{"formula": "homogeneous gas-phase protolytic reaction between NbF3I2 and HI producing NbF2I3 and HF", "xc": "transition-state theory with Eckart tunneling on ωB97M-V//ωB97X-D3(BJ)", "remark": "this method missed its lab check on rates", "log10 of the rate constant in cm³ molecule⁻¹ s⁻¹ (100 °C, high-pressure limit)": -20.4, "log10 of the rate constant in cm³ molecule⁻¹ s⁻¹ (200 °C, high-pressure limit)": -19.0, "log10 of the rate constant in cm³ molecule⁻¹ s⁻¹ (300 °C, high-pressure limit)": -18.1, "log10 of the rate constant in cm³ molecule⁻¹ s⁻¹ (400 °C, high-pressure limit)": -17.4}
{"formula": "wurtzite GaN", "case": "Cd-Cd pair (Cd_{Ga}–Cd_{Ga}), charge -1, spin 1/2, about Cs symmetry, nucleus: N with 2 Ga at 1.89 Å and 2 Cd at 2.19 Å, with the most spin", "xc": "hybrid DFT (HSE06)", "isotropic ¹⁴N hyperfine coupling a [MHz]": 21.9, "axial ¹⁴N hyperfine coupling b (A∥ = a + 2b) [MHz]": 29.1, "quadrupole coupling eQVzz/h of ¹⁴N [MHz]": 4.26, "field-gradient asymmetry η": 0.26, "net spin on the atom (in its Voronoi cell) [electrons]": 0.610, "net s spin on the atom (in its PAW sphere) [electrons]": 0.016}